Calculated properties

* monoclinic La4SiSbSe2 [P2/m]: r²SCAN+rVV10 states at the Fermi level per eV per atom of its element (La 5d) 0.42, states at the Fermi level per eV per atom of its element (La 4f) 0.063, states at the Fermi level per eV per atom of its element (Si 3p) 0.13, states at the Fermi level per eV per atom of its element (Sb 5s) 0.001, states at the Fermi level per eV per atom of its element (Sb 5p) 0.075, states at the Fermi level per eV per atom of its element (Se 4p) 0.048